Computed values

FrLiCdTeSe (C2221) by r2SCAN → static dielectric constant 9.9
Al2NbRh (P4/mmm, tetragonal) by MACE-MPA-0 (machine-learned potential) → volume 15.0 Å³ per atom
TiWGe2Si2 (C2) by MACE-MPA-0 (machine-learned potential) → volume 14.6 Å³ per atom
Li2MgSiTe4 (I-42m, tetragonal), [100] axis strained uniaxially by +2% by PBEsol → lowest optical phonon at the zone centre (negative if imaginary) 42.23 cm⁻¹, mean electronic relative permittivity 6.535, long-wavelength refractive index (mean over directions) 2.556